Simulation summary

PBEsol run on Sn₃Si₂Ge (Cm) finished: V/N = 27.3 Å³ per atom
TPSS run on Mg₂Si₃ (Pnnm) finished: V/N = 19.3 Å³ per atom